DFT results

DFT-r2SCAN run on cubic Laves phase Cr₂Nb, +2% equibiaxial strain in (111), other strain components zero finished: electronic DOS in a window of about ±0.2 eV centered on the Fermi energy = 0.940 states/eV per atom